Simulation summary

## CaAuAlSi2 in I-4m2
LAK results
density of states within about 0.2 eV of the Fermi level: 0.185 states/eV per atom

## La2Ag2O5 in C2/m, under an applied pressure of 2 GPa
HSE12s results
volume: 15 Å³/atom

## AuSiAs in R3m, +1.5% uniaxial strain along [11-20]
HSE results
calculated band gap: 1.3 eV

## CoV in Pm-3m
HSE results
volume: 12 Å³/atom

## BeCd3Te4 in Amm2
r²SCAN results
calculated smallest direct gap: 1.472 eV

## Ba2Mg2TeSe3 in Pm
LDA results
hole mass (harmonic mean over directions): 0.290 m_e
energy of mixing from BaMgTe2 and BaMgSe2 in the R3m structure: 8.060 meV/atom

## Ge3Sb2SeTe5 in R3m
r²SCAN+rVV10 results
lowest optical phonon at the zone centre (negative if imaginary): 26.45 cm⁻¹

## CSi3 in P3m1
WC results
density of states within about 0.2 eV of the Fermi level: 0.206 states/eV per atom
mean Fermi velocity: 5.063 10⁵ m/s